Computed values

| compound | symmetry | theory | remark | electron effective mass [electron masses] |
|---|---|---|---|---|
| Sr3PCl3 | Pm-3m | r²SCAN | - | 0.44 |
| In2GaAlSb2As2 | P1 | r²SCAN | - | 0.04 |
| Li2Lu2STe3 | C2 | HSE06 | - | 0.70 |
| KRb3Pd2H4 | Amm2 | rev-vdW-DF2 | - | 0.32 |
| Au2B2STe2Se | C2 | v2-sregTM | - | 0.25 |
| Ag2TlGaSSe3 | P1 | HSE06 | - | 0.09 |
| AlCrO2Cl2 | Pmm2 | rVV10 | doubtful: two programs disagree under rVV10 | 1.88 |
| Na5BrI4 | I4/mmm | mBEEF | - | 0.33 |
| AlPS2Te2 | P1 | LDA | - | 0.78 |
| InAl3P3Sb | Pmm2 | AM05 | doubtful | 0.30 |
| Rb2ZrClI2Br3 | Fmm2 | mBEEF | doubtful | 1.84 |
| CaGa2Se2Te2 | Cccm | HSE06 | - | 0.33 |
| Sn3Zn2SeSTe3 | Cm | r²SCAN | - | 0.41 |
| Al4P3As | Amm2 | TASK | - | 0.30 |
| Lu3InC2F4 | Cm | optB88-vdW | - | 0.48 |
| Ca2CdTeO6 | R3 | PBEsol | - | 0.44 |
| Ga3Al2As4Sb | Cm | HISS | - | 0.36 |
| LuTiNO2 | I212121 | r²SCAN | - | 0.77 |
| FrK3I4 | Cmmm | HISS+SOC | - | 0.34 |
| InSb3STe5 | Cm | optB88-vdW | doubtful: the gap is so narrow that the bands may be inverted | 0.22 |
| KAlH2 | Cmcm | WC | - | 0.28 |
| CaAgGaSe2S | P1 | SOGGA11 | - | 0.25 |
| CsAgO2 | C2/c | LDA | doubtful | 2.17 |
| Na2Be2AsP | C2/m | HSE06 | - | 0.53 |
| Mg2SeTe | R-3m | WC | - | 0.24 |
| KRbLaYS4 | P2/m | r2SCAN+rVV10 | doubtful | 0.60 |
| MgCd3Zn2Se6 | P1 | PBEsol | - | 0.09 |
| Ba3Bi2 | R-3 | mBEEF | doubtful: the gap is so narrow that the bands may be inverted | 0.15 |
| Pb2AlTaO6 | Fm-3m | PBEsol | - | 0.26 |
| K4Au4Se3S | Pm | r²SCAN | - | 0.47 |
| NaIrTe2 | P-3m1 | PBEsol | - | 0.22 |
| PtSn2S5Se | P3m1 | HSE06+D3(BJ) | - | 0.46 |